GGA-PBE run on monoclinic GeHf3Sn2N8 [Pm] (remark: doubtful: the cell and its end members may not have kept one structure) finished: energy of mixing ΔE_mix (reference states: GeSn5N8 and GeHf5N8, both in space group Pm) = 11.26 meV per atom